Calculated properties

r2SCAN+rVV10 gives Mn$_5$Ge$_3$(0001) with a Pt(111) overlayer an interfacial work of separation of 3.65 J/m^2, a shortest interfacial contact distance of 2.43 angstrom and a CPD of 2.01 eV.
r2SCAN+rVV10 with HSE06 band edges predicts that R-3c Cr2O3(0001) on R-3c Al2O3(0001) has a valence band offset of the film with respect to the substrate of 1.35 eV and a conduction band offset of the film with respect to the substrate of -2.30 eV.